Computed values

Pb2SnS3 (space group Pmmn), -0.5% biaxial strain in the (001) plane
functional: sX-LDA
calculated smallest valence-to-conduction band gap at the same k-point: 0.848 eV